## Ni3B2 (space group P4/mbm, no. 127), pressurized to 6 GPa
r2SCAN results
electronic density of states near the Fermi level (within about 0.2 eV): 0.596 states/eV per atom

## ZrTiPd2 (space group P4/mmm), -1% biaxial strain in the (001) plane
PBEsol results
electronic density of states near the Fermi level (within about 0.2 eV): 0.986 states/eV per atom
mean Fermi velocity ⟨v_F⟩: 3.566 10⁵ m/s
strain energy E_s: 1.379 meV per atom
average of the two in-plane principal stresses (tension taken as positive): -1.069 GPa